DFT results

r2SCAN+rVV10 predicts that one S atom on free-standing graphene with a single C vacancy whose 3 rim atoms are replaced by N (at the saddle point for passage through the sheet) (remark: bonds of the sheet break open) has a highest harmonic wavenumber of the guest with the sheet frozen of 486 cm^-1, a guest harmonic frequency ω (mode 2 in descending order, sheet held rigid) of 441 cm^-1 and a 3rd highest harmonic wavenumber of the guest with the sheet frozen of 356 cm^-1.